1. gas-phase dissociative electron attachment e⁻ + AsMe2(NEtMe) → AsMe(NEtMe)⁻ + CH3: B2GP-PLYP-D3(BJ)//ωB97X-D3(BJ) (remark: not checked against measurements) thermodynamic energy threshold E_thr at 0 K 1.88 eV
2. CHOH on C₂H₅-precovered Ru(0001) (4.9 C₂H₅/nm²), 1.02 nm² cell: rev-vdW-DF2 (remark: the layer rearranges into a higher form than its reference, and a lower one may exist; an adsorbed state may be short-lived; the layer has a lower arrangement that the search missed; the search may have missed a lower arrangement of the layer) smallest bond length between C of the adsorbate and Ru of the surface 2.05 angstrom, smallest bond length between H of the adsorbate and Ru of the surface 1.75 angstrom, internal C-H bond length of the adsorbate 1.25 angstrom, internal C-O bond length of the adsorbate 1.40 angstrom, internal O-H bond length of the adsorbate 0.98 angstrom
3. Mg diffusion along the Σ7(321)[1̄11] STGB in fcc Rh: RPBE (remark: the same calculation in r2SCAN missed its lab check) substitutional Mg energy relative to the most stable Mg site there 0.00 eV, substitutional magnesium–rhodium vacancy pair energy relative to the most stable magnesium state there 0.45 eV, relative stability of the Mg interstitial/interstitialcy (energy above the lowest-energy Mg state there) 1.35 eV
4. trigonal Ta₂N (P3̄1m, #162), one B atom captured by the Ta monovacancy, B next to 5 Ta and 2 N: r²SCAN+rVV10 on rescaled r²SCAN geometries (remark: not checked against measurements; the lowest interstitial has a host atom off its site, which may take a high barrier to reach; in the undisturbed crystal it would dissolve less, bind to vacancies more strongly and perhaps move faster; a site further from the vacancy may bind it more) interstitial B–vacancy binding energy without zero-point correction (positive = attractive) 0.03 eV, trapping energy of interstitial boron at the vacancy (positive if trapping is favourable, including r2SCAN zero-point energy) 0.05 eV